Simulation summary

compound & space group & system & method & theoretical band gap [eV] & experiment \\
\hline
Be1 Hg3 S4 & #215 & - & SCAN & 0.68 & - \\
Al2 Ba1 Ga2 O7 & #155 & - & DFT-r2SCAN & 3.27 & - \\
Mo1 O6 Sr3 & #12 & -2.25% uniaxial strain along [010] & DFT-r2SCAN & 2.57 & - \\
C2 Hg1 N2 Se2 & #12 & on the lattice of C2HgN2S2 & rev-vdW-DF2 & 1.61 & - \\
In3GaAs2Sb2 & Fmm2 & +1.5% biaxial strain in the (001) plane, other dimensions held & WC & 0.00 & - \\
Bi2 Li1 O6 Sc1 & #146 & - & revPBE0 & 2.46 & - \\
La2GaAl2Pb & P-6m2 & - & DFT-PBEsol & 0.00 & - \\
P1 Se1 V1 & #71 & - & PBEsol+DMFT & 0.00 & - \\
Au1 Sb2 Si4 & #12 & -1% biaxial strain in the (001) plane & r²SCAN+SOC & 0.00 & - \\
Al5 Co2 Cu2 Ni1 & #8 & on the lattice of Ru2NiCu2Al5 & MS-B86bl & 0.00 & - \\
Nb1 O6 Pb2 Ta1 & #123 & - & rVV10 & 0.00 & - \\
Al2 V3 & #127 & at 10 GPa & DFT (LDA) & 0.00 & - \\
Fe4CoNi15 & P4/mmm & -2% uniaxial strain along [110] & HISS & 0.00 & - \\
As1 Ge1 Nb1 & #129 & - & DFT-HSE06 & 0.00 & - \\
Mo3 S7 Se1 V1 & #8 & - & DFT-r2SCAN & 0.00 & - \\
Ca4 Ge1 Mg4 Si3 & #107 & - & mBJ & 0.25 & - \\
Al3 La2 Zn5 & #115 & - & DFT-HSE06 & 0.00 & - \\
ZrTi4Se10 & P-3m1 & on the lattice of ZrTi4S10 & HISS & 0.00 & - \\
A15 Cr3Si & - & +1% biaxial strain in the (001) plane & AM05 & 0.00 & unstrained Cr3Si (A15, Pm-3n): band gap 0 eV (metallic, no gap) \\
Ga3AlN3P & R3m & - & B3PW91 & 1.32 & - \\
Hf2ZrTiN4 & C2/m & +2% uniaxial strain along [100] & DFT-PBEsol & 0.00 & - \\
Cu2Si2PBi3 & C2 & - & DFT-r2SCAN & 0.00 & - \\
C1 N4 O1 Zr6 & #5 & +1.5% biaxial strain in the (001) plane & DFT-HSE06 & 0.00 & - \\
Zr2Pd2Sn & P4/mbm & - & DFT-r2SCAN & 0.00 & - \\